Calculated properties

r²SCAN run on CaSm₂CF₄ (space group R-3m, rhombohedral) finished: mean specific surface energy of the Wulff polyhedron = 0.59 J m⁻², relative area of the most exposed facet family in the Wulff construction = 57 %, equilibrium morphology flatness = 1.83, crystal elongation from the Wulff construction = 1, Wadell sphericity of the Wulff polyhedron = 0.80, nanoparticle formation energy (size 5 nm) = -3.148 eV/atom
G0W0@r2SCAN run on Sc2O2Se (space group P-3m1), start: r²SCAN finished: smallest vertical quasi-particle gap at the G₀W₀ level with an r²SCAN reference = 3.45 eV, energy difference between the lowest direct and fundamental quasiparticle gaps (G₀W₀, r²SCAN starting point) = 0.66 eV
r²SCAN run on HfNF (space group R-3m, rhombohedral), (0001)-oriented surface finished: surface formation energy = 0.47 J m⁻²
r²SCAN run on LaCuC (space group P4₂/mmc, tetragonal), (1 0 2)-oriented surface finished: surface formation energy = 1.28 J m⁻²
r2SCAN ΔSCF with a full core hole run on H–Si(O)(O)–O–Si–OH dimer under +0.5% strain finished: Si(2p) core-electron binding energy shift at the right atom = 1.75 eV
B3LYP-D3(BJ) saddle energies with OrbMol vibrations in transition-state theory and a hole-coating simulation run on iPrBCl₂ at 100 °C finished: log₁₀ of the exposure needed for conformal coating of the hole (Pa·s) = 1.31, log10 of the fractional coverage of the slower surface = -3.41
r2SCAN+rVV10 run on demicheleite-(I) (BiSI) (space group Pnma), (001) surface finished: surface formation energy = 0.30 J m⁻²
PBE run on Si(O)–O–Si dimer functionalized with NC (left) and OH (right) finished: strain and steric energy = 0.67 eV per dimer, ionization energy (IE) = 6.69 eV